{"compound": "monoclinic TiMo8", "space_group": "C2/m, No. 12", "system": "(010)-oriented surface, 4.4 Å thin film", "method": "HSE06", "density of states within about 0.2 eV of the Fermi level [states/eV per atom]": 0.727}
{"compound": "orthorhombic LaNi3Zn2", "space_group": "Cmcm, No. 63", "system": "(110)-oriented surface, 18.4 Å thin film", "method": "r2SCAN", "density of states within about 0.2 eV of the Fermi level [states/eV per atom]": 0.605}
{"compound": "rhombohedral Mg3Ga", "space_group": "R-3m, No. 166", "system": "(10-11)-oriented surface, 10.4 Å thin film", "method": "r2SCAN", "remark": "doubtful: the cells may differ in a second way, such as a distortion that only some of them made, so their differences needn't come from the stated change", "density of states within about 0.2 eV of the Fermi level [states/eV per atom]": 0.279}
{"compound": "rhombohedral AuIn2Sn2Sb", "space_group": "R-3m, No. 166", "method": "TM", "density of states within about 0.2 eV of the Fermi level [states/eV per atom]": 0.411}
{"compound": "TiMo2Al2", "system": "film, in (100) orientation,, around 10 Å in thickness, indices relative to the ordered structure's axes, outermost Al exchanged for Ge", "method": "PBEsol", "density of states within about 0.2 eV of the Fermi level [states/eV per atom]": 0.776}
{"compound": "triclinic TaNb3Mo", "space_group": "P-1, No. 2", "system": "(100)-oriented surface, 10.3 Å thin film", "method": "r2SCAN+SOC", "density of states within about 0.2 eV of the Fermi level [states/eV per atom]": 0.997}
{"compound": "tetragonal Ti3Ni5", "space_group": "P4/mmm, No. 123", "system": "(110)-oriented surface, 8.7 Å thin film", "method": "r2SCAN", "density of states within about 0.2 eV of the Fermi level [states/eV per atom]": 0.764}
{"compound": "CaZnGa3", "space_group": "I4mm", "system": "(100) surface, 6.2 Å film", "method": "r2SCAN+SOC", "density of states within about 0.2 eV of the Fermi level [states/eV per atom]": 0.394}
{"compound": "tetragonal Y2PdGe2", "space_group": "P4/mbm, No. 127", "method": "r2SCAN+SOC", "density of states within about 0.2 eV of the Fermi level [states/eV per atom]": 0.580}
{"compound": "MnP-type IrSi", "space_group": "Pnma", "system": "(010) surface, 4.9 Å film", "method": "PBEsol", "density of states within about 0.2 eV of the Fermi level [states/eV per atom]": 0.489}
{"compound": "ZrW4Mo5", "space_group": "P4/mmm", "system": "(101) surface, 12.4 Å film", "method": "PBEsol", "density of states within about 0.2 eV of the Fermi level [states/eV per atom]": 0.783}
{"compound": "tetragonal NiBi4", "space_group": "P4/nbm, No. 125", "system": "(100)-oriented surface, 6.5 Å thin film", "method": "r2SCAN", "density of states within about 0.2 eV of the Fermi level [states/eV per atom]": 0.513}